First-principles data

compound & space group & system & method & remark & result \\
\hline
(0001)-oriented α-quartz (SiO2) with 9.7 × 10¹⁴ geminal surface hydroxyls per cm² & - & etch step (*O)2SiCl2 + HCl(g) + H2O(g) → (*O)SiCl3 + *OH + H2O(g) (HCl breaking the Si-O back bond, with H2O as the proton's relay), 1.44 nm² cell & rev-vdW-DF2//r²SCAN+rVV10 & r2SCAN+rVV10 missed its lab check on barriers; a lower path may exist; a proton is already shared or passed in the adsorbed state & activation energy from the adsorbed state 2.11 eV \\
InGaZnO4 & P2/m & W–Zn defect pair (W_In–Zn_Ga), Ga and Zn ordered in rows, charge +1, spin 1/2, on the In site with 6 O at a mean 2.19 Å, about C1 symmetry, nucleus: In with 6 O at 2.14 to 2.31 Å, 3.34 Å from the atom with the most spin, mean of 2 alike & r²SCAN on HSE06 geometries & - & indium-115 quadrupole coupling constant eQV_zz/h 213 MHz; Voronoi spin population of the atom 0.017 electrons \\
amorphous ternary oxide containing indium and gallium in a mole ratio of 2 to 1 & - & O atom (bonded to 3 In and 1 Ga; to 3 In without the defect; 3.63 Å from the defect) at two interstitial H from a split H2 (charge 0; as one H on metal and a hydroxyl; the metals nearest to either H are In at 1.8 Å, Ga at 2.6 Å, In at 2.7 Å, In at 2.7 Å and In at 2.8 Å) & DFT-r2SCAN & not checked against measurements; a learned potential made the glass; with the core hole its sign may differ & initial-state ΔBE(O 1s) vs. the O mean in the defect-free film 0.46 eV; O 1s BE shift (initial state only, same atom, defective minus pristine) 0.33 eV \\
amorphous ternary oxide containing indium and zinc in a mole ratio of 1 to 2 & - & O atom (bonded to 1 In and 3 Zn; 3.37 Å from the defect) at an O vacancy (charge 0; the missing O was bonded to 1 In and 3 Zn; nearest metals Zn at 1.7 Å, In at 2.4 Å, Zn at 2.4 Å, Zn at 2.7 Å and Zn at 3.0 Å) & LAK on r²SCAN geometries & such values missed their lab check; a learned potential made the glass & C_Q(¹⁷O) -1.97 MHz \\
Si(100)-(2×1), with one OH and one H on each dimer, and every OH on the same side of the row & - & band of the bend of OH bonded to Si (mixed with the Si-O stretch of OH bonded to Si; motion of the slab's own bonds; 4 modes per cell), 1.2 nm² cell & DFT-PBEsol & not checked against measurements; rough, from few k-points & IR intensity per cell summed over both in-plane directions 450 km/mol \\
carbon interstitial (C_i) in the vicinity of the Al2O3–4H-SiC(0001) interface & - & 5.4 Å into the 4H-SiC from interface 2, the C face, (000-1), of 4H-SiC against Al2O3, bonded to 1 C + 2 Si at charge +2, bonded to 4 Si at charge -2, Fermi level at the VBM of 4H-SiC, against graphite & HISS & one site in one model; not checked against measurements & defect formation energy in charge state +1 4.51 eV; defect formation energy in charge state 0 6.28 eV \\
beta-Ga2O3 & C2/m & Be on Ga's site, on the Ga site with 4 O neighbours at a mean 1.84 Å, net spin 2 μB at charge +1 and 1 μB at charge 0 & DD-r²SCAN + one-dimensional multiphonon theory with HSE06 coupling & the same atoms are lower as another defect; the carrier changes its orbital on the way; the host also self-traps holes; from an extrapolated curve; such values missed their lab check badly, and real capture can be far faster & hole capture cross section by direct multiphonon emission at room temperature for the defect in charge state 0 2e-15 cm² \\
reaction AlH3(N(CH3)3)* → AlH3* + N(CH3)3* on Mo(110) precovered with 8.0 Cl per nm² & - & 1.12 nm² cell & harmonic transition-state theory on r²SCAN+rVV10//rev-vdW-DF2 & the same calculation in rev-vdW-DF2 missed its lab check on clean surfaces' barriers; the barrier may be too high, as the path starts above the reactants' lowest state; the layer rearranges into a higher form than its reference, and a lower one may exist; only an estimate, as no saddle converged; may be too fast, as any rise to the separated fragments isn't counted & log10 of the reactive sticking probability at 300 °C, assuming no blocking by the layer -7.5 \\